When wurtzite Zn0.67Mg0.33O with In on 8.33% of the cation sites and compensating vacancies on 4.17% of the cation sites (stress-free, one quasi-random Zn26Mg16In4O48 cell, uniform polarization reversal through the layered hexagonal structure) is calculated with r²SCAN (remark: the same calculation in r2SCAN+rVV10 missed its lab check; real films switch at far lower fields), the intrinsic switching field from the maximum slope of the energy path, forward is 3.4 MV/cm and the intrinsic Ec from the steepest slope of the path (backward) is 2.9 MV/cm. When polar orthorhombic (Pca21) Hf₀.₅Zr₀.₅O₂ with Y on 6.25% of the cation sites and W on 3.12% of the cation sites (stress-free, one quasi-random Zr15Hf14Y2WO64 cell, uniform polarization reversal through the tetragonal structure) is calculated with DFT-LDA (remark: the same calculation in r2SCAN+rVV10 missed its lab check; real films switch at far lower fields), the intrinsic switching field from the maximum slope of the energy path, forward is 13.3 MV/cm and the intrinsic Ec from the steepest slope of the path (backward) is 12.5 MV/cm. We ran r²SCAN on Be-substituted polar orthorhombic ZrO₂ with Be on 3.12% of cation sites and 1.56% of the O sites vacant to compensate it ((111) film at 0% biaxial strain, one quasi-random Zr31BeO63 cell, uniform polarization reversal with oxygen crossing the cation planes, through Pbcm) (remark: the same calculation in r2SCAN+rVV10 missed its lab check; real films switch at far lower fields) and found that its intrinsic switching field from the maximum slope of the energy path, forward is 23.4 MV/cm and its intrinsic Ec from the steepest slope of the path (backward) is 14.2 MV/cm. We ran DFT-LDA on Ga-substituted polar orthorhombic Hf₀.₂₅Zr₀.₇₅O₂ with Ga on 6.25% of cation sites and 1.56% of the O sites vacant to compensate it (stress-free, one quasi-random Zr23Hf7Ga2O63 cell, uniform polarization reversal with the polar and spacer layers swapping roles) (remark: the same calculation in r2SCAN+rVV10 missed its lab check; real films switch at far lower fields) and found that its intrinsic switching field from the maximum slope of the energy path, forward is 7.8 MV/cm and its intrinsic Ec from the steepest slope of the path (backward) is 4.6 MV/cm.